First-principles data

With ωB97M-V/SMD//B3LYP-D4, we obtain for Si–Si bond rupture in aqueous medium with OH⁻ as the etching species (silicon represented by the cluster Si(SiH3)2(OH)–SiH3) (no extra explicit H2O, [etchant] = 1 M, associative mechanism) (remark: this method missed its lab check; with so few waters the separated reactants lie too high, so the etchant seems too reactive) a ΔE_elec of the reactant complex vs. separated reactants of -86.5 kJ mol⁻¹, an electronic energy ΔE of transition state 1 (hydrogen transfer and Si–O bond formation) referenced to the free reactants of -33.9 kJ mol⁻¹, an electronic energy of INT1 (adduct) relative to the isolated reactants of -83.7 kJ mol⁻¹, an electronic energy at the second saddle point (breaking Si···Si bond) with the separated reactants taken as zero of -67.7 kJ mol⁻¹, an INT2 electronic energy relative to infinitely separated reactants (bond broken, new substituent on the central atom) of -81.7 kJ mol⁻¹ and an electronic energy of the third transition state (hydrogen transfer) with respect to the separated reactants of -65.1 kJ mol⁻¹.
With ωB97M-V/SMD//B3LYP-D4, we obtain for the reaction of HF with Si(OH)2F–OSi(OH)3 (model compound for SiO2) that cleaves the Si–O linkage in aqueous solution (4 additional explicit water molecules, 1 M etchant, associative mechanism) (remark: this method missed its lab check) a ΔE_elec of the reactant complex vs. separated reactants of -65.4 kJ mol⁻¹, an E_el(TS1, Si-F formation) − E_el(separated reactants) of -51.2 kJ mol⁻¹, an electronic energy of INT1 (adduct) relative to the isolated reactants of -72.7 kJ mol⁻¹, a relative electronic energy of TS2 (H transfer, separated reactants as zero) of -45.4 kJ mol⁻¹, an electronic energy of the adduct intermediate IM2 with respect to the separated reactants of -53.2 kJ mol⁻¹ and an electronic energy of TS3 (Si-O bond cleavage) relative to the separated reactants of -44.6 kJ mol⁻¹.
Calculations on the aqueous cleavage of the Si-Si bond of Si(OH)3-SiF3 (a cluster model of silicon) by F⁻ (3 further explicit waters, etchant at 1 mol/L, associative path) with ωB97M-V/SMD//B3LYP-D4 (remark: this method missed its lab check) yield a ΔE_elec of the reactant complex vs. separated reactants of -69.7 kJ mol⁻¹, an E_el(TS1, Si-F formation) − E_el(separated reactants) of -53.1 kJ mol⁻¹, an electronic energy of INT1 (adduct) relative to the isolated reactants of -90.7 kJ mol⁻¹, an electronic energy at the second saddle point (breaking Si···Si bond) with the separated reactants taken as zero of -78.4 kJ mol⁻¹, an INT2 electronic energy relative to infinitely separated reactants (bond broken, new substituent on the central atom) of -114.4 kJ mol⁻¹ and an E_rel(TS3) vs. separated reactants, Si-O forming, one H transferred of -82.0 kJ mol⁻¹.